## zinc blende GaN with Dy on 25% of the cation sites, stress-free, one quasi-random Ga36Dy12N48 cell
HSE06 on r2SCAN+rVV10 geometries results
remark: not checked against measurements; 4f levels left out
highest filled level relative to the wurtzite phase's (aligned at the anions): -0.04 eV
lowest empty level relative to the wurtzite phase's (aligned at the anions): -0.15 eV

## layered hexagonal phase of Al0.75Sc0.25N with an yttrium cation fraction of 16.7%, constrained to stay flat, stress-free, one quasi-random Al28Sc12Y8N48 cell
HSE06 on r2SCAN+rVV10 geometries results
remark: not checked against measurements
highest filled level relative to the wurtzite phase's (aligned at the anions): 1.12 eV
lowest empty level relative to the wurtzite phase's (aligned at the anions): -0.54 eV

## layered hexagonal phase of GaN with a gadolinium cation fraction of 25%, constrained to stay flat, stress-free, one quasi-random Ga36Gd12N48 cell
HSE06 on r2SCAN+rVV10 geometries results
remark: not checked against measurements; 4f levels left out
highest filled level relative to the wurtzite phase's (aligned at the anions): 0.66 eV
lowest empty level relative to the wurtzite phase's (aligned at the anions): -0.17 eV

## zb-GaN:Ca,Hf with Ca on 4.17% and Hf on 4.17% of cation sites, stress-free, one quasi-random Ga44Ca2Hf2N48 cell
HSE06 on r2SCAN+rVV10 geometries results
remark: not checked against measurements
highest filled level relative to the wurtzite phase's (aligned at the anions): 0.44 eV
lowest empty level relative to the wurtzite phase's (aligned at the anions): -0.18 eV